First-principles data

With r2SCAN-L, we obtain for a V(Co)× center (next to 5 Co, 4 Mn and 3 Ni) in Co₄Fe₃Mn₂Ni₃ [No. 8] (supercell of 36 atoms) a DOS within ~0.4 eV of EF of 1.185 states/eV per atom, a spin polarization near the Fermi level of -20.41 %, a net spin magnetization integrated over the cell of 60.76 μB and a largest on-site spin moment of 2.639 μB.
With r2SCAN0, we obtain for Ag₂As₄La₄OS [No. 8] a calculated energy band gap of 1.40 eV.
With DFT (PBEsol), we obtain for the (101̄1) face of BaCa₂P₂ [No. 164] (7.2 Å slab) a γ_surf of 0.49 J/m².
With DFT (PBEsol), we obtain for a Ga(Ge) center in Ba₃Ge₂NiO₈ [No. 164] (substitution level 1/4) a net spin magnetization integrated over the cell of 3.097 μB and a largest on-site spin moment of 1.619 μB.